Computed values

Ag2TaNbO6 (space group No. 146), +2.4% (11-20) biaxial strain / DFT (r2SCAN) / lattice constant c: 14.14 Å / mass density: 7.784 g/cc / avg. NN distance rNN: 2.006 Å / shortest Ta–neighbor distance in the first coordination shell: 1.880 Å / longest Ta–X distance (X = first-shell neighbor): 2.204 Å / (11-20) out-of-plane strain: -2.225 %